According to MACE-MPA-0 (machine-learned potential), Ba2SrAu3Zn6Ga3 (Fmm2) (remark: doubtful) has an excess enthalpy over a mechanical mixture of I4mm BaAuZn<sub>2</sub>Ga and I4mm SrAuZn<sub>2</sub>Ga of 1.125 meV/atom.